Calculated properties

Al2PAs (R3m, no. 160), -1.5% [1-100] uniaxial strain
functional: DFT (PBEsol)
lowest ω_opt(Γ) (< 0 if imaginary): 83.37 1/cm
orientationally averaged electronic relative permittivity εr,∞: 8.886
n_avg (long-wavelength limit, mean over directions): 2.981

cubic SnTe
functional: vdW-DF-cx
formation energy per atom: -0.3 eV atom⁻¹
measured: formation enthalpy = -61 kJ/mol (cubic)

K2WTlF6 (Fm-3m, no. 225)
functional: DFT (PBEsol)
average volume per atom: 20 Å³/atom

CeB3C3 (R3m, no. 160), (0001) plane strained biaxially by -1.5%
functional: DFT (PBEsol)
theoretical bandgap: 0.0 eV

Ga2SeTe2, ultrathin sheet, cell parameters taken from Sc2SeTe2
functional: DFT (PBE)
electronic density of states near the Fermi level (within about 0.2 eV): 0.479 states/eV per atom

GeC (P3m1, no. 156), (0001) plane strained biaxially by -1.5%
functional: r2SCAN meta-GGA
direction-averaged hole mass mh (harmonic mean): 0.443 m_e
total energy per atom referenced to zero strain: 8.838 meV/atom
avg. in-plane stress (+ = tension): -8.172 GPa

SrCaNCl (R3m, no. 160), (0001) plane strained biaxially by +3.6%
functional: DFT (PBEsol)
average volume per atom: 22 Å³/atom

CdZnAsI (P3m1, no. 156)
functional: PBE+D3(BJ)
formation energy per atom: -0.3 eV atom⁻¹

Sr3CaPtO6 (R-3c, no. 167)
functional: MS2
theoretical smallest direct gap: 2.714 eV

GaScN2 (P4/mmm, no. 123)
functional: DFT (PBE)
density: 5.499 g cm⁻³
average nearest-neighbor distance: 2.203 Å
unit-cell edge length a: 3.115 Å
lattice parameter c: 4.440 Å
average Ga-site bond length (6 nearest neighbors): 2.209 Å

Mg2Zn5O7 (R3m, no. 160)
functional: DFT (PBEsol)
average volume per atom: 12 Å³/atom

LiSbOSe (R3m, no. 160)
functional: SevenNet-0 (machine-learned potential)
formation energy per atom: -0.8 eV atom⁻¹